First-principles data

Ca2Tl2N (P-3m1) was studied in r²SCAN, where its first-neighbor distance r(Ca–N) equals 2.40 angstrom and its shortest Tl–Tl bond length equals 3.33 angstrom. Within r²SCAN, Hf2PN (P63/mmc) is found to have a first-neighbor distance r(Hf–N) of 2.29 angstrom and a first-neighbor distance r(Hf–P) of 2.61 angstrom. Within r2SCAN+U, BeFeF5 (Pnma) is found to have a first-neighbor distance r(Be–F) of 1.55 angstrom and a first-neighbor distance r(Fe–F) of 1.92 angstrom. Within r2SCAN+rVV10, Sr2BiS4 (Pbam) is found to have a first-neighbor distance r(Bi–S) of 2.67 angstrom and a first-neighbor distance r(Sr–S) of 2.96 angstrom. Y3NiIr2In3 (P-62m) was studied in r²SCAN, where its first-neighbor distance r(Ni–In) equals 2.66 angstrom, its first-neighbor distance r(Ir–In) equals 2.87 angstrom and its first-neighbor distance r(Y–Ir) equals 2.96 angstrom. HoH3 (P-3c1) was studied in r²SCAN, where its first-neighbor distance r(Ho–H) equals 2.11 angstrom and its shortest H–H bond length equals 2.11 angstrom. Within r²SCAN, K3Na2CuF9 (P21/m) is found to have a first-neighbor distance r(Cu–F) of 1.87 angstrom, a first-neighbor distance r(Na–F) of 2.14 angstrom and a first-neighbor distance r(K–F) of 2.61 angstrom. Tl3TbAs2O6 (P-3m1) was studied in r²SCAN, where its first-neighbor distance r(As–O) equals 1.77 angstrom, its first-neighbor distance r(Tb–O) equals 2.27 angstrom and its first-neighbor distance r(Tl–O) equals 2.98 angstrom. Sc10Ge6C (P-31m) was studied in r²SCAN, where its first-neighbor distance r(Sc–C) equals 2.28 angstrom and its first-neighbor distance r(Sc–Ge) equals 2.76 angstrom. Within r2SCAN+rVV10, BSCl (Pnma) is found to have a first-neighbor distance r(B–Cl) of 1.78 angstrom and a first-neighbor distance r(B–S) of 1.97 angstrom. Li3In3RhO8 (R-3m) was studied in r²SCAN, where its first-neighbor distance r(Rh–O) equals 2.01 angstrom, its first-neighbor distance r(In–O) equals 2.16 angstrom and its first-neighbor distance r(Li–O) equals 2.21 angstrom. CsHoW2O8 (P-3m1) was studied in r²SCAN, where its first-neighbor distance r(W–O) equals 1.74 angstrom, its first-neighbor distance r(Ho–O) equals 2.23 angstrom and its first-neighbor distance r(Cs–O) equals 3.27 angstrom. K8Na3Tl13 (R-3m) was studied in r²SCAN, where its first-neighbor distance r(Na–Tl) equals 3.16 angstrom, its shortest Tl–Tl bond length equals 3.24 angstrom and its first-neighbor distance r(K–Tl) equals 3.57 angstrom. Within r²SCAN, SrSn8 (I4/mmm) is found to have a shortest Sn–Sn bond length of 2.99 angstrom and a first-neighbor distance r(Sr–Sn) of 3.54 angstrom. Sc3Ni7Si4 (C2/m) was studied in r²SCAN, where its first-neighbor distance r(Ni–Si) equals 2.27 angstrom and its first-neighbor distance r(Sc–Si) equals 2.72 angstrom. Within r²SCAN, Sc3AuO (I4/mcm) is found to have a first-neighbor distance r(Sc–O) of 2.21 angstrom and a first-neighbor distance r(Sc–Au) of 2.81 angstrom.